DFT results

| Compound | Space group | Case | Theory | Bulk modulus [GPa] |
|---|---|---|---|---|
| Li2BeSn | F-43m | - | r²SCAN | 52 |
| ordered Sr0.5Ca0.5IrO3 | C2/m | - | SevenNet-0 (machine-learned potential) | 137 |
| ScSe2 | C2/m | - | PBEsol | 46 |
| SnTeSe4 | C2/m | - | r2SCAN+D3(BJ) | 31 |
| Nb4Co3 | P6/mmm | - | PBEsol | 226 |
| SrIn | R-3m | atoms initially in the CuPt-type arrangement | PBEsol | 25 |
| Ti2MnIr2CoAl2 | P-4m2 | - | MACE-MPA-0 (machine-learned potential) | 187 |
| WN2 | R-3m | - | HSE03 | 355 |
| TaIr3Ga2 | P4/mmm | 5 GPa | r²SCAN | 291 |
| Pb2BeSnTe4 | P2/m | - | PBEsol | 49 |
| Rh5Ni | Cmmm | lattice parameters set to Rh5Pt values | SevenNet-0 (machine-learned potential) | 202 |
| CoAl2SO8 | Cmmm | - | SevenNet-l3i5 (machine-learned potential) | 159 |